Compound, Space group, Case, Functional, Remark, Isotropic ⁶⁹Ga hyperfine coupling a [MHz], Axial ⁶⁹Ga hyperfine coupling b (A∥ = a + 2b) [MHz]
beta-gallium(III) oxide, -, "Cl-on-O substitution paired with a Mg-on-Ga substitution (Cl_O–Mg_Ga), charge +1, spin 1/2, on the O site with 3 Ga at a mean 1.91 Å and the Ga site with 6 O at a mean 2.00 Å, about C1 symmetry, nucleus: Ga with 4 O at 1.81 to 1.92 Å, 1.92 Å from the atom with the most spin", DFT-HSE06, the isotropic part lacks core polarization, -78.8, 2.24
wurtzite GaN, P63mc, "Sn on Ga's site next to interstitial H, charge +1, spin 1/2, about Cs symmetry, nucleus: Ga with 4 N at 1.93 to 1.97 Å, 3.2 Å from the atom with the most spin", PBEsol on HSE06 geometries, this charge is never the stable one; the isotropic part lacks core polarization, -12.1, -0.54
gallium(III) arsenide (GaAs), -, "W interstitial (Wᵢ), charge +3, spin 3/2, about Td symmetry, nucleus: Ga with 4 As at 2.37 to 2.53 Å and 1 W at 2.69 Å, 2.69 Å from the atom with the most spin, mean of 4 alike", PBEsol on HSE06 geometries, the isotropic part lacks core polarization, -20.7, -0.25
gallium(III) phosphide (GaP), -, "O-on-P substitution paired with a S-on-P substitution (O_P–S_P), charge +1, spin 1/2, about Cs symmetry, nucleus: Ga with 2 P at 2.37 Å and 1 S at 2.46 Å, with the most spin", DFT-HSE06, this charge is never the stable one; the isotropic part lacks core polarization, 2661, 78.7